Computed values

Crystal; Symmetry; System; Theory; Remark; Result
bare α-quartz SiO2(0001), closed by siloxane bridges; -; "band of the C-C stretch of CH3 bonded to C (mixed with the N-C stretch of CH2 bonded to C and N; 3 modes per cell) at the reacting site after the step Hf(NEtMe)4 → Hf(NEtMe)3* + NEtMe*, cell area 1.4 nm²"; r²SCAN+rVV10; the product may have lower forms; "average interatomic distance in the bonds that stretch 1.527 Å; Cartesian spring constant between the bonded atoms along the internuclear axis 17.3 eV/Å²; proportion of the band due to the named motion 30 %"
amorphous InZnO_x (In/Zn = 1/1); -; "O atom (bonded to 1 In and 3 Zn; 3.37 Å from the defect) at interstitial H (charge +1; as a hydroxyl; nearest metals Zn at 2.5 Å, In at 2.6 Å, In at 2.6 Å, In at 2.7 Å and In at 3.1 Å)"; r²SCAN; "such values missed their lab check; a learned potential made the glass; includes a lasting rearrangement of the glass"; "C_Q(¹⁷O) 2.18 MHz; asymmetry η_Q of the quadrupole coupling tensor 0.85"
amorphous HfO2 surface at a coverage of 6.7 OH per nm²; -; "surface Hf atom (bonded to 5 O; 3.1 Å below the adsorbate-free surface's top heavy atom) beside reacted SiH2 (turned into H3OSi (with OH from the slab, on O)), surface coverage 0.84 nm⁻²"; r²SCAN ΔSCF on r²SCAN+rVV10 geometries; "its lab check passed, but had no case like this; one small patch, and a learned potential made the glass; its calibration, in a metal, may not carry over; other products may be lower; less sure, as electrons probably drifted into a level that the hole pulls down; less sure for a transition metal in a compound"; Hf 4f7/2 BE (vs. E_vac of the adsorbate-free surface, one-point calibration to experiment) 20.20 eV
reaction Ti(N(CH3)2)3(Cp)* → Ti(cyclo[CCHCHCHCH])(N(CH3)2)3* + H* on Si/Ti-terminated C54-TiSi2(131) (axes a < b < c); -; -; rev-vdW-DF2; the barrier may be too low, as DFT didn't follow the whole path; "stretched C-H bond length in the TS geometry (bond breaking) 1.55 Å; magnitude of the TS imaginary frequency with the slab atoms held fixed 489 cm^-1; net Bader charge of the adsorbate at the transition state -0.81 e; ZPE correction to the forward barrier -0.12 eV"
amorphous InZnO_x (In/Zn = 1/5); -; "Zn atom (bonded to 4 O; 3.98 Å from the defect) at an O vacancy (charge +2; the missing O was bonded to 4 Zn; nearest metals Zn at 2.0 Å, Zn at 2.1 Å, Zn at 2.3 Å, Zn at 2.5 Å and Zn at 3.3 Å)"; HSE06 on r²SCAN geometries; "such values missed their lab check; a learned potential made the glass; includes a lasting rearrangement of the glass"; ⁶⁷Zn quadrupole coupling C_Q (eQV_zz/h) 7.6 MHz
WF3(OH)3²⁻ (aq); -; S = 1 state in an octahedral environment; ωB97M-V/SMD//B3LYP-D4 with no outer waters; -; "IAO-derived charge on the tungsten atom 1.80 e; mean IAO charge of the coordinated fluorine atoms -0.70 e; average IAO charge per hydroxide ligand -0.57 e; IAO partial charge of the most positively charged hydrogen atom 0.377 e; net spin population (α − β) on W 1.82"
bimolecular gas-phase insertion step SiHCl + Sn(CH3)4 → Sn(SiHClCH3)(CH3)3; -; -; ωB97X-D3(BJ); -; "net atomic charge of Sn in the product from Hirshfeld population analysis 0.40 e; net atomic charge of Si in the product from Hirshfeld population analysis 0.23 e"
In-Ga-Zn oxide (amorphous, 10:1:1 metal atomic ratio); -; "O atom (bonded to 2 In and 1 Ga; 2.85 Å from the defect) at interstitial H (charge -1; as H on metal; nearest metals In at 1.8 Å, Ga at 2.3 Å, In at 2.9 Å, In at 2.9 Å and In at 3.7 Å)"; LAK on r²SCAN geometries; "such values missed their lab check; a learned potential made the glass; usually not the lowest form at this charge"; C_Q(¹⁷O) -4.00 MHz
β-Si3N4(0001) with 6.0 NH2/nm² and 6.0 NH/nm²; -; "band of the skeletal bend at CH bonded to two C and Ru (mixed with the bend of CH bonded to two C and Ru; skeletal bend at Ru bonded to five C and N; the higher in wavenumber of 2 such; 2 modes per cell) at the reacting site after the step N-H* + RuCp2 → N-Ru(C5H5)* + CpH, cell area 1.5 nm²"; PBEsol; "such values missed their lab check in r2SCAN+rVV10; the product may have lower forms"; mean harmonic wavenumber weighted by IR intensity 792 cm^-1
Al4Sb3As; P-43m; Co on Al's site, an ordered alloy; r²SCAN+rVV10 with HSE06 band edges; this method missed its lab check; "maximum stable charge state 0.00 e; q_min (lowest stable charge state) -1 e"
the reaction CH3N(CH3)CH2CH* → CH3N(CH3)CHCH* + H* on Co/Si-terminated CoSi2(110); -; -; harmonic transition-state theory on optB88-vdW//rev-vdW-DF2; the same calculation in rev-vdW-DF2 missed its lab check on barriers; "200 °C forward rate constant, log10(k/s⁻¹) 5.2; 300 °C forward rate constant, log10(k/s⁻¹) 6.6; 400 °C forward rate constant, log10(k/s⁻¹) 7.6; log10 k_b (s⁻¹ per site, unit coverages) at 300 °C 6.1"
A-lanthana; -; Hf-on-La substitution complexed with an Y-on-La substitution, lowest-energy structure taken separately for each charge; DD-r²SCAN; not checked against measurements; "E(0/1-) - E_VBM 5.46 eV; pressure coefficient of ε(0/-1) − E_V 20 meV/GPa; d(E_C − E_T)/dp, 0/-1 level -17 meV/GPa"
In-Ga-Zn oxide (amorphous, 1:2:1 metal atomic ratio); -; "Ga atom (neighbours O at 1.84, 1.85, 1.87 and 1.90 Å; nearest metal Ga at 2.80 Å; 1.93 Å from the defect) at an O vacancy (charge +2; the missing O was bonded to 2 Ga and 1 Zn; nearest metals Ga at 1.9 Å, Zn at 2.3 Å, Ga at 2.6 Å, Zn at 3.2 Å and Zn at 3.2 Å)"; r²SCAN ΔSCF; "not checked against measurements; a learned potential made the glass; without the cell's charged background, about 0.2 eV higher per unit of positive charge"; Ga 2p chemical shift in binding energy, referenced to the average of all Ga sites in the defect-free film 0.80 eV
luzonite Ga3AlAs4; P-43m; interstitial B, an ordered alloy; DD-RSH-CAM; "a lower state may be missing; a further charge may be stable; this method missed its lab check"; q_min (lowest stable charge state) -1 e
one F atom replacing one O atom in amorphous In-Ga-Zn oxide (In:Ga:Zn atomic ratio 1:3:2); -; where the host O had one 1.87 Å bond to Ga and two bonds to In of 2.07 and 2.07 Å; HSE06 (relaxed in HSE06); "a learned potential made the glass; not checked against measurements; one site in one model"; Fermi level, counted upwards from the conduction band minimum, at which the ion takes two electrons and parts into a neutral O vacancy and a distant ion (charge +1) 0.08 eV
N on Si's site with added H near the interface of SiO2 on Si0.75Ge0.25(001) strained to Si; -; d_int = 3.8 Å (in Si0.75Ge0.25, from interface #1); HISS; "one site in one model; shallow levels aren't counted; the passivant doesn't stay bonded at the defect"; q (E_VBM ≤ E_F ≤ E_CBM, Si0.75Ge0.25) 0.00 e
gaseous MnEt(CO)4; -; name: tetracarbonyl(ethyl)manganese; G0W0@ωB97X-D3(BJ)//ωB97X-D3(BJ); not checked against measurements; "vertical ionization energy from occupied level 13 (counted from the HOMO, degenerate levels as one) 16.1 eV; vertical ionization energy from occupied level 14 (counted from the HOMO, degenerate levels as one) 16.2 eV; vertical ionization energy from occupied level 15 (counted from the HOMO, degenerate levels as one) 16.5 eV; vertical ionization energy from occupied level 16 (counted from the HOMO, degenerate levels as one) 16.8 eV; vertical ionization energy from occupied level 17 (counted from the HOMO, degenerate levels as one) 18.6 eV; vertical ionization energy from occupied level 18 (counted from the HOMO, degenerate levels as one) 19.1 eV"
Ir(111) (clean surface); -; ordered monolayer of the thiol C12H23F3S (R-SH → RS* + ½ H2, R = 12,12,12-trifluorododecyl); BEEF-vdW on rev-vdW-DF2 geometries; "not checked against measurements; a thicker slab probably binds a little more strongly; a small difference, which magnifies errors"; "ΔE per added molecule (3.14 → 3.93 molecules/nm², ΔE < 0 favorable) -2.4 eV; ΔE per added molecule (3.93 → 4.49 molecules/nm², ΔE < 0 favorable) -1.2 eV"
Cu(111)/Si-terminated 3C-SiC(111) coincidence interface containing C; -; most stable interstitial site, one solute atom per 0.72 nm², matched at 13:9 surface cells, rotated by 13.9°, SiC strained by -1.4% and -1.4%; r²SCAN; "not checked against measurements; an idealized interface, with no sites tried inside the SiC"; ΔE_seg from a bulk Cu interstitial site (negative = attractive) -0.48 eV
h-boron nitride; -; Mg-on-B substitution, at the measured lattice, charge +1, spin 1, about C3v symmetry, nucleus: N with 3 B at 1.44 to 1.45 Å, 2.42 Å from the atom with the most spin, mean of 6 alike; HSE06; -; spin-up minus spin-down p occupation in the atom's PAW sphere 0.029 electrons
V_S + N near the interface of amorphous HfO2 on single-layer WS2; -; 1.5 Å from interface 1 in monolayer WS2; r²SCAN+rVV10; "one site in one model; not checked against measurements"; "E_b(N) at constant q = 0 (vs. free N atom, E_b > 0 means bound) 6.28 eV; E_b(N) at constant q = -1 (vs. free N atom, E_b > 0 means bound) 7.17 eV; energy to remove the bound N as a free atom, with E_F at the VBM of monolayer WS2 6.28 eV; binding energy (positive if bound) relative to a free N atom, Fermi level at mid-gap of monolayer WS2 6.68 eV; N binding energy vs. the free atom, positive when bound, E_F at the 1L-WS2 CBM 7.17 eV"
[Au(C10H13N2O8)(OH)]³⁻ in aqueous solution; -; "linear, singlet, ligand bound by 1 carboxyl O, protonated at amine N; ligand, in any protonation state: ethylenediaminetetraacetate"; B3LYP-D4/C-PCM with 12 explicit outer waters; -; "average distance from gold to the coordinated carboxyl oxygen 2.057 Å; ⟨r(Au–O_OH)⟩ 2.014 Å; number of H-bonds donated by the solute to the outer waters 1; number of hydrogen bonds donated to the solute by outer-shell water molecules 12"
Cu diffusion along the Ru(0001)/N-terminated TiN(111) coincidence interface; -; 16:13 coincidence cell, rotation angle 13.9°, TiN strained by 0.3% and 0.3%; RPBE; "the same calculation in r2SCAN missed its lab check; an idealized interface; not relaxed in its magnetic state"; ΔE(Cu_Ru–V_Ru) vs. the lowest-energy Cu configuration there 0.64 eV
uncoated MgO(100) substrate; -; ordered monolayer of the sulfonic acid C10H5F17O3S (R-SO3H → RSO3* + H*, R = 1H,1H,2H,2H-perfluorodecyl, H* on a surface anion); rev-vdW-DF2; "not checked against measurements; a small difference, which magnifies errors"; "ΔE per added molecule (2.84 → 3.25 molecules/nm², ΔE < 0 favorable) -2.6 eV; ΔE per added molecule (3.25 → 3.79 molecules/nm², ΔE < 0 favorable) -3.2 eV"
In-Ga-Zn oxide (amorphous, 2:3:1 metal atomic ratio); -; O atom (neighbours Ga at 1.86 Å (which has 4 O), In at 2.05 Å (5 O), Ga at 2.23 Å (5 O)), defect-free, melt-quenched sample 6, broadened by 1 eV, energy scale aligned to the experimental peak of ZnO; r²SCAN with a full core hole; "such values missed their lab check; a learned potential made the glass"; "oxygen K-edge XAS onset (0.25 Mb cross-section threshold) 531.72 eV; centroid energy of the O K-edge absorption spectrum between 528 and 548 eV 538.20 eV; O K-edge XAS peak position (1st of 3 peaks) 533.9 eV; photon energy of O K-edge absorption peak 2 of 3 536.3 eV; O K-edge absorption peak energy (3rd of 3 peaks) 545.1 eV"
slab of Al0.25Ga0.75N with Si3N4-covered polar faces; -; "N atom (bonded to 2 Al at 1.84 to 1.96 Å and 2 Ga at 1.90 to 1.91 Å; 4.6 Å from the defect's centre; 1.3 Å into the Al0.25Ga0.75N from the interface at the N face (000-1) of Al0.25Ga0.75N) at an N vacancy (charge +2; spin moment 1 μB; 5.8 Å into the Al0.25Ga0.75N from the interface at the N face (000-1) of Al0.25Ga0.75N) in a stack"; r²SCAN ΔSCF on HSE06 geometries; "atoms' shifts narrowly missed their lab check; one small model of the interface; the mean of any spin-split line"; N 1s core-level shift (CLS) referenced to the same atom in the defect-free cell 1.52 eV
Si–Si bond scission by HF2⁻ in water for the silicon model cluster SiH2(SiH3)–SiH3; -; no added explicit water, 1 mol L⁻¹ etchant, associative reaction path; ωB97M-V/SMD//B3LYP-D4; "this method missed its lab check; the change with temperature is unreliable; with so few waters the barrier may be far off"; "overall free-energy barrier ΔG‡ (80 °C, largest climb from the reactants or any earlier minimum) 79.5 kJ mol⁻¹; log₁₀(k_TST/s⁻¹) per bond (80 °C, [etchant] = 1 M) 1.1"
gaseous Sc(SiH3)(acac)2; -; acac: acetylacetonate; ωB97X-D3(BJ); -; electric dipole moment 5.45 D
ZrB2 (zirconium diboride); P6/mmm; added Pt atom, in a B site, the original B pushed off it; r²SCAN; -; "atomic magnetic moment of platinum 0 μB; V_rel 29.6 Å^3; d_min(Pt-B) 2.07 Å; d_min(Pt-Zr) 2.67 Å"
Ta2N (ditantalum nitride); P-3m1; free-standing 0.65 nm diameter [0001] nanowire, 12-atom Ta8N4 repeat unit; PBEsol on rescaled r²SCAN geometries; this method missed its lab check on elements' work functions; Φ 3.61 eV
HfZrO4; Pc; Al on Zr's site next to Ti on Hf's site, polar orthorhombic phase, Hf and Zr in alternate (001) planes, charge 0, spin 1/2, about C1 symmetry, nucleus: O with 1 Al at 1.97 Å, 1 Hf at 2.31 Å and 1 Zr at 2.46 Å, with the most spin; PBEsol on HSE06 geometries; a lower, rearranged state exists; "isotropic ¹⁷O HFCC -27.4 MHz; uniaxial hyperfine constant b of the oxygen-17 nucleus (A∥ = a + 2b) -93.8 MHz; e²qQ/h for ¹⁷O -9.16 MHz; net spin within the atom's Voronoi cell 0.632 electrons"
amorphous GaZnO_x (Ga/Zn = 5/1); -; "Ga atom (neighbours O at 1.82, 1.84 and 1.95 Å; H at 1.55 Å; nearest metal Ga at 3.12 Å; 1.55 Å from the defect) at an O vacancy holding one H (charge +1; as H on metal; the missing O was bonded to 3 Ga; nearest metals Ga at 1.8 Å, Ga at 2.1 Å, Ga at 2.9 Å, Ga at 3.1 Å and Ga at 3.7 Å)"; LAK ΔSCF on r²SCAN geometries; "not checked against measurements; a learned potential made the glass; includes a lasting rearrangement of the glass; without the cell's charged background, about 0.2 eV higher per unit of positive charge"; Ga 2p chemical shift in binding energy, referenced to the average of all Ga sites in the defect-free film -0.26 eV